r2SCAN+rVV10 run on amorphous SiO2 with a surface F density of 4.1 nm⁻², butanethiol adsorbed, slab cell with a surface area of 1.45 nm² (remark: not checked against measurements; one patch of a glass that a learned potential made; the slab has a lower form) finished: molecular adsorption energy (negative if bound) = -0.65 eV
r2SCAN+rVV10 run on a-Al2O3 with a surface OH coverage of 7.2 per nm², Mo(C6H6)2 adsorbed, slab cell with a surface area of 1.11 nm² (remark: not checked against measurements; a structure isn't fully relaxed; one patch of a glass that a learned potential made; the slab has a lower form) finished: molecular adsorption energy (negative if bound) = -0.92 eV
optB88-vdW//r2SCAN+rVV10 run on bare Ru(0001) slab, tetraisopropoxohafnium adsorbed on a full inhibitor layer of aniline (bound by aniline → C6H6N* + ½ H2; 1.9 per nm²), slab cell with a surface area of 1.57 nm² (remark: not checked against measurements) finished: molecular adsorption energy (negative if bound) = -2.01 eV
r2SCAN+rVV10 run on clean TiN(100) surface, bis(tert-butylimido)bis(dimethylamido)molybdenum adsorbed on a full inhibitor layer of butylphosphonic acid (bound by BuPO3H2 → PC4H10O3* + ½ H2; 5.6 per nm²), slab cell with a surface area of 1.78 nm² (remark: not checked against measurements; its electronic state is in doubt) finished: molecular adsorption energy (negative if bound) = -0.60 eV
rev-vdW-DF2//r2SCAN+rVV10 run on bare W(110) slab, HfI4 adsorbed on a full inhibitor layer of (dimethylamino)trimethylsilane (bound by SiMe3(NMe2) → SiC5H14N* + ½ H2; 2.0 per nm²), slab cell with a surface area of 1.48 nm² (remark: not checked against measurements; it binds more strongly between the inhibitors) finished: molecular adsorption energy (negative if bound) = -0.41 eV
HSE06-D3(BJ)//r2SCAN+rVV10 run on a-HfO2 with a surface OH coverage of 6.7 per nm², tetrakis(dimethylamido)hafnium adsorbed on a full inhibitor layer of 2,2,6,6-tetramethyl-3,5-heptanedione (enol) (bound by Hthd + OH* → C11H19O2* + H2O; 1.7 per nm²), slab cell with a surface area of 1.19 nm² (remark: not checked against measurements; one patch of a glass that a learned potential made) finished: molecular adsorption energy (negative if bound) = -0.70 eV
rev-vdW-DF2//r2SCAN+rVV10 run on β-Si3N4(0001) surface with 6.0 Cl atoms and 6.0 NH groups per nm², aniline adsorbed, slab cell with a surface area of 1.50 nm² (remark: not checked against measurements) finished: molecular adsorption energy (negative if bound) = -0.36 eV
rev-vdW-DF2//r2SCAN+rVV10 run on bare Cu(111) slab, pyrrole adsorbed, slab cell with a surface area of 0.88 nm² (remark: this method missed its lab check on desorption) finished: molecular adsorption energy (negative if bound) = -0.64 eV